Simulation summary

* amorphous hydrogenated silicon carbonitride (a-SiCN:H) containing 39 at.% hydrogen (Si36N22C28H54 model), one HCl molecule, in the limiting constriction of one cell, whose centre lies 1.8 Å from the nearest atom of the undistorted network, shortest contact 1.83 Å for H···H: r²SCAN on r²SCAN+rVV10 geometries (remark: not checked against measurements; the glass is a bond-switching model; for the intact gas, which may also react with the glass; what the saddle joins is unconfirmed; the top is approximate, as no saddle converged) barrier to permeation (highest point of the easiest path through the glass, relative to the free gas) 0.31 eV, barrier to diffusion (highest point of the easiest path through the glass, relative to the lowest site) 0.55 eV
* a-SiO2 (normal density, bond-switching model), one H2 molecule, one amorphous cell, at the diffusion path's bottleneck, nearest atom 2.37 Å from its center in the gas-free matrix, minimum penetrant–matrix distance H–O 2.23 Å: r²SCAN+rVV10 (remark: this method missed its lab check on average over such films; the glass is a bond-switching model; what the saddle joins is unconfirmed) barrier to permeation (highest point of the easiest path through the glass, relative to the free gas) 0.13 eV, barrier to diffusion (highest point of the easiest path through the glass, relative to the lowest site) 0.26 eV, zero-point correction to the barrier to permeation 0.11 eV
* porous organosilicate glass (SiCOH) with two methyl groups to three Si (modelled as Si27C18O45H54), one Cl2 molecule, at one cell's bottleneck, centred 3.03 Å from the nearest atom of the undisturbed glass, closest contact Cl to H 2.64 Å: PBE0-D3(BJ) on r²SCAN+rVV10 geometries (remark: not checked against measurements; the glass is a bond-switching model; for the intact gas, which may also react with the glass; a lower path may be missing) barrier to permeation (highest point of the easiest path through the glass, relative to the free gas) -0.31 eV, barrier to diffusion (highest point of the easiest path through the glass, relative to the lowest site) 0.11 eV